{"compound": "α-cristobalite SiO2(101) surface with a single-silanol density of 4.9 nm⁻²", "system": "reaction O-SiMe2(NMe2)* + O3 → O-SiMe(NMe2)(CH2-OOOH)* (oxidant's insertion; following O-H* + SiMe2(NMe2)2 → O-SiMe2(NMe2)* + HNMe2; the grafted Si is bonded to one O of the surface), lateral cell area of 1.63 nm²", "method": "HSE06-D3(BJ)//r2SCAN+rVV10", "remark": "not checked against measurements; one determinant describes ozone poorly", "ETS − E(separated reactants) [eV]": 0.62, "reverse activation energy [eV]": 2.34}